Sc2Se3 (C2/c), neutral Se vacancy (site 2 of 2), 30-atom cell, Se-rich by PET-OMat-S (machine-learned potential) -> E_f 3.3 eV
tetragonal V4W5 (#139), neutral vanadium-on-tungsten antisite defect (14-fold site), W-rich environment, 27 atoms per supercell by PET-OMat-S (machine-learned potential) -> E_f 0.3 eV
BaPtTe (P63/mmc), neutral O interstitial, 24-atom cell, from the pure elements by DFT-r2SCAN -> E_f -1.7 eV
TlZnCl3 (Cc), neutral Zn-on-Tl antisite, 30-atom cell, from the pure elements by DFT-r2SCAN -> E_f 2.1 eV
tetragonal Ba8Bi5Te (#82), neutral carbon interstitial defect, vs. pure elements, 28 atoms/cell by DFT-HSE06 (remark: doubtful: it includes the strain energy of another functional's geometry) -> E_f 3.4 eV
monoclinic Cu2Ti3O8 (#12), neutral titanium-site vacancy (site 1 of 2), vs. pure elements, 26 atoms/cell by MACE-MPA-0 (machine-learned potential) (remark: not the ground state) -> E_f 10.6 eV
orthorhombic ordered Ag7Sn0.5Ge0.5 (#38), neutral oxygen interstitial defect, vs. pure elements, 32 atoms/cell by DFT-r2SCAN -> E_f -0.7 eV
Ba2Sr2Pd (P4/mmm), neutral Pd vacancy, 30-atom cell, from the pure elements by SevenNet-l3i5 (machine-learned potential) -> E_f 0.6 eV